[HSE06] orthorhombic ordered Mg0.5Cd0.5Te0.25S0.75 (Pmn2_1, orthorhombic): calculated energy band gap = 2.82 eV
[r²SCAN] LaAl3C3 (P63/mmc): D_calc = 4.51 g/cm³, energy relative to the most stable decomposition products = 48 meV/atom, E_coh = 5.63 eV atom⁻¹, density of states at the Fermi energy = 0.05 per eV per atom
[r2SCAN+D4] rhombohedral As2Se3 (R3c, rhombohedral): D_calc = 4.41 g/cm³ [experiment: As2Se3 (amorphous, glass): density 4.64 g/cm³]
[r²SCAN] Mg5Hg3 (P63/mcm), (10-12) surface: work function φ = 3.83 eV